Simulation summary

r2SCAN+U+rVV10 gives PbMnZrO₅ (C2/m) a volumetric mass density of 6.71 g/cc and an energy above the lowest-energy combination of other phases of 115 meV atom⁻¹.

r2SCAN+rVV10 gives Y₂Ni₂S₅ (Cmcm) a largest local moment of 1.40 μ_B, a saturation magnetization of 0.00 T and a min(E_non-FM) − E_FM of -28 meV per magnetic atom.

DFT-r2SCAN gives ScRuN (P42/mmc) a volumetric mass density of 6.45 g/cc, an energy above the lowest-energy combination of other phases of 639 meV atom⁻¹, an atomization energy per atom of 5.85 eV per atom and a N(E_F) of 0.34 per eV per atom.

DFT-r2SCAN predicts that Zn₄CO (P1) has a ΔH_f of -0.45 eV per atom.

DFT-r2SCAN gives the Li₂Mn₂GaTe₅ (0 1 1) surface (C2) a surface formation energy of 0.33 J/m².

r2SCAN+rVV10 gives Rb₈Cu₅Pd₇S₁₆ (P-1) a volume of 23.7 A^3/atom.

DFT-r2SCAN gives BaB₈ (Im-3m) a total magnetic moment per atom of 0.00 μB/atom.

DFT-r2SCAN predicts that Fe₅Co₂Al₇ (P2/m) has a volume of 12.2 A^3/atom.

r2SCAN+U predicts that Ba2NiPdO5 (P4/nmm) has a largest local moment of 1.39 μ_B, a saturation magnetization of 0.00 T, an absolute spin polarisation at the Fermi level of 100 % and a min(E_non-FM) − E_FM of 9 meV per magnetic atom.

DFT-HSE06 predicts that PbYF₇ (P2₁) has a calculated min. direct gap of 5.16 eV.

r2SCAN+U+rVV10 predicts that ZnMn₂TeO₆ (R3) has a total magnetic moment per atom of 0.00 μB/atom.

DFT-r2SCAN gives Ca5Zr3Ge7TeO28 (P2/m) a ΔH_f of -2.57 eV per atom.

G0W0 from r2SCAN gives GeO2 (C2/m) a minimum direct band gap E_g (G0W0 on r2SCAN) of 4.86 eV and a G₀W₀/r²SCAN gap difference E_g(direct) − E_g(fundamental) of 0.01 eV. Experimentally, GeO2 (rutile, P42/mnm) has a band gap of 4.68 eV.

DFT-r2SCAN gives Ti2TcO6 (P2/m) a calculated bandgap of 1.00 eV.

r2SCAN+rVV10 gives Co₂FeRuS₅ (Pca2₁) a volumetric mass density of 4.77 g/cc, an energy above the lowest-energy combination of other phases of 150 meV atom⁻¹ and an atomization energy per atom of 4.55 eV per atom.

DFT-r2SCAN gives the ScAl₃O₆ (0001) surface (R3) a surface formation energy of 1.74 J/m².